Computed values

| Crystal | Space group | System | Method | Remark | Result |
|---|---|---|---|---|---|
| Pd3Sn2S2 | I213 | Te(S), 1 out of 8 | r²SCAN | - | substitution energy 0.51 eV |
| TiTa2Si4Ge2 | P1 | - | r²SCAN | - | V/N 14.8 Å^3/atom |
| Mo2Ru4CuAl | R-3m | (11-20)-oriented surface, 8.5 Å thick | HSE | doubtful: it includes the strain energy of another functional's geometry | surface formation energy 2.96 J/m2 |
| Ca2PdAu | P4/mmm | H(i)^{0}, 32 atoms/cell | GGA-PBEsol | - | density of states within about 0.4 eV of the Fermi energy 0.461 states/eV per atom |
| Zr5CSb3 | P63/mcm | Ti substituting for Zr (17-fold site), 1 in 20 | r²SCAN | - | substitution energy 0.71 eV |
| Pt5PdCo6 | Immm | - | PET-OMat-S (machine-learned potential) | - | bulk modulus B0 153 GPa |
| Rb2KCoH6 | Fm-3m | - | PET-OMat-S+D3(BJ) (machine-learned potential) | - | bulk modulus B0 28 GPa |
| LaBiO3 | P21/c | (010)-oriented surface, 12.7 Å thick | MACE-MPA-0 (machine-learned potential) | doubtful: the cells may differ in a second way, such as a distortion that only some of them made, so their differences needn't come from the stated change | surface formation energy 0.37 J/m2 |